Formula, Space group, Case, Functional, Ionization energy [eV]
B2F8Mg, "C2/m, no. 12", "2D slab, thickness 1 layer", r2SCAN+D3(BJ), 11.18